First-principles data

compound	system	method	effective coordination number of Lu	mean bond length at Lu sites [Å]	effective coordination number of Hf	mean bond length at Hf sites [Å]	effective coordination number of O	mean bond length at O sites [Å]
Lu-substituted polar orthorhombic HfO2 with Lu on 6.25% of cation sites and 1.56% of the O sites vacant to compensate it	(111) film at +2% biaxial strain, one quasi-random Hf30Lu2O63 cell	r²SCAN+rVV10	6.3	2.229	6.6	2.138	3.4	2.142